First-principles data

formula  symmetry  case  method  peak figure of merit with electrons at 900 K for the lattice scaled from 300 K
MgHgZn2Se4  I-42m  -  derived from AMSET without the carriers' screening of phonons (r2SCAN's bands fitted to HSE06's, with spin-orbit coupling), and from the phonons' Boltzmann equation (r2SCAN+rVV10)  0.431
BiZrO4  P-1  -  derived from AMSET without the carriers' screening of phonons (r2SCAN's bands fitted to HSE06's, with spin-orbit coupling), and from the phonons' Boltzmann equation (r2SCAN)  0.127
ordered Mg0.5Cd0.5O  Pna21  temperature: 300  derived from AMSET without the carriers' screening of phonons (r2SCAN's bands fitted to HSE06's, with spin-orbit coupling), and from the phonons' Boltzmann equation (r2SCAN)  0.075
MgBe2Se3  Cmc21  temperature: 900, bands: hse06, carriers: electrons, doping: 19  derived from AMSET without the carriers' screening of phonons (r2SCAN's bands fitted to HSE06's, with spin-orbit coupling), and from the phonons' Boltzmann equation (r2SCAN+rVV10)  0.374
Cs2Sn2O3  Pnma  -  derived from AMSET without the carriers' screening of phonons (r2SCAN's bands fitted to HSE06's, with spin-orbit coupling), and from the phonons' Boltzmann equation (r2SCAN+rVV10)  0.464
SrLaO2Br  Cmcm  -  derived from AMSET without the carriers' screening of phonons (r2SCAN's bands fitted to HSE06's, with spin-orbit coupling), and from the phonons' Boltzmann equation (r2SCAN)  0.26
Mg2HgZn2Se5  C2  temperature: 900, bands: hse06, carriers: electrons, doping: 19  derived from AMSET without the carriers' screening of phonons (r2SCAN's bands fitted to HSE06's, with spin-orbit coupling), and from the phonons' Boltzmann equation (r2SCAN+rVV10)  0.406
cristobalite-type BAsO4  I-4  -  derived from AMSET without the carriers' screening of phonons (r2SCAN's bands fitted to HSE06's, with spin-orbit coupling), and from the phonons' Boltzmann equation (r2SCAN)  0.0178
CdGaSbS  R3m  -  derived from AMSET without the carriers' screening of phonons (r2SCAN's bands fitted to HSE06's, with spin-orbit coupling), and from the phonons' Boltzmann equation (r2SCAN+rVV10)  0.216
NaGaW2O8  C2/c  temperature: 300  derived from AMSET without the carriers' screening of phonons (r2SCAN's bands fitted to HSE06's, with spin-orbit coupling), and from the phonons' Boltzmann equation (r2SCAN+U)  0.085
Ag2MgSiS4  I-42m  -  derived from AMSET without the carriers' screening of phonons (r2SCAN's bands fitted to HSE06's, with spin-orbit coupling), and from the phonons' Boltzmann equation (r2SCAN)  0.65
Mo2SbAs3O12  Pm  -  derived from AMSET without the carriers' screening of phonons (r2SCAN's bands fitted to HSE06's, with spin-orbit coupling), and from the phonons' Boltzmann equation (r2SCAN)  0.136
Bi4CdSe7  P-3m1  -  derived from AMSET without the carriers' screening of phonons (r2SCAN's bands fitted to HSE06's, with spin-orbit coupling), and from the phonons' Boltzmann equation (r2SCAN+rVV10)  0.316
ditellurium pentoxide  P21  -  derived from AMSET without the carriers' screening of phonons (r2SCAN's bands fitted to HSE06's, with spin-orbit coupling), and from the phonons' Boltzmann equation (r2SCAN)  0.107
ordered SrSe0.25S0.75  C2/m  -  derived from AMSET without the carriers' screening of phonons (r2SCAN's bands fitted to HSE06's, with spin-orbit coupling), and from the phonons' Boltzmann equation (r2SCAN+rVV10)  0.293
La3GaTe6  Cmc21  -  derived from AMSET without the carriers' screening of phonons (r2SCAN's bands fitted to HSE06's, with spin-orbit coupling), and from the phonons' Boltzmann equation (r2SCAN+rVV10)  0.903
TlIn5S7  P21/m  -  derived from AMSET without the carriers' screening of phonons (r2SCAN's bands fitted to HSE06's, with spin-orbit coupling), and from the phonons' Boltzmann equation (r2SCAN+rVV10)  0.944
ordered In0.125Ga0.875N  Cm  -  derived from AMSET without the carriers' screening of phonons (r2SCAN's bands fitted to HSE06's, with spin-orbit coupling), and from the phonons' Boltzmann equation (r2SCAN)  0.0156
BiCdO3  R3  -  derived from AMSET without the carriers' screening of phonons (r2SCAN's bands fitted to HSE06's, with spin-orbit coupling), and from the phonons' Boltzmann equation (r2SCAN)  0.273
ordered Mg0.25Zn0.75S  P-43m  -  derived from AMSET without the carriers' screening of phonons (r2SCAN's bands fitted to HSE06's, with spin-orbit coupling), and from the phonons' Boltzmann equation (r2SCAN+rVV10)  0.061